DFT results

- dried amorphous SiO2, with strained, exposed Si and 1.4 free OH per nm², C atom (in C6H16NSi; bonded to 3 H and C; one of 4 alike) of reacted SiH3(NiPr2) (split into C6H16NSi (on O) and H (on Si)), coverage 0.69 per nm²: PBEsol ΔSCF on r2SCAN+rVV10 geometries (remark: not checked against measurements; one small patch, and a learned potential made the glass; the surface is metastable, as it has a lower form; other products may be lower) BE(C 1s) − BE(C 1s, C bonded to 3 H and C in SiH3(NiPr2) gas) -0.29 eV